DFT results

DD-PBE0 on HSE06 geometries gives C on Si's site next to C on Si's site in 4H-SiC (space group P63mc) (4H polytype, charge +1, spin 1/2, on the quasi-cubic site of Si and the quasi-cubic site of Si, about C1 symmetry, nucleus: Si with 4 C at 1.88 to 1.92 Å, 4.29 Å from the atom with the most spin) (remark: the isotropic part lacks core polarization) a ²⁹Si Fermi contact term of -19.2 MHz and a ²⁹Si anisotropic HFCC A_aniso (A∥ = A_iso + 2A_aniso) of -2.79 MHz.
PBEsol on HSE06 geometries gives the Se(Si)–Al(Si) complex in Si (silicon) (charge 0, spin 1/2, about C3v symmetry, nucleus: Si with 4 Si at 2.35 to 2.36 Å, 5.83 Å from the atom with the most spin, mean of 3 alike) (remark: probably depends on the cell's size; the isotropic part lacks core polarization) a ²⁹Si Fermi contact term of -18.1 MHz and a ²⁹Si anisotropic HFCC A_aniso (A∥ = A_iso + 2A_aniso) of -0.26 MHz.
r2SCAN on HSE06 geometries predicts that the Si(N)–Si(N) complex in β-silicon nitride (charge -1, spin 1/2, on the N site with 3 Si at a mean 1.73 Å and the N site with 3 Si at a mean 1.73 Å, about C1 symmetry, nucleus: Si with 4 N at 1.72 to 1.80 Å, 2.7 Å from the atom with the most spin) (remark: this charge is never the stable one; the isotropic part lacks core polarization) has a ²⁹Si Fermi contact term of -5.83 MHz and a ²⁹Si anisotropic HFCC A_aniso (A∥ = A_iso + 2A_aniso) of -11.4 MHz.
HSE06 gives the F(i)–B(Si) complex in zincblende Si0.5Ge0.5 (space group No. 216) (an ordered alloy, charge -1, spin 1/2, about C3v symmetry, nucleus: Si with 4 Ge at 2.40 to 2.41 Å, 5.97 Å from the atom with the most spin, mean of 6 alike) (remark: this charge is never the stable one; probably depends on the cell's size; the isotropic part lacks core polarization) a ²⁹Si Fermi contact term of -11.1 MHz and a ²⁹Si anisotropic HFCC A_aniso (A∥ = A_iso + 2A_aniso) of -0.51 MHz.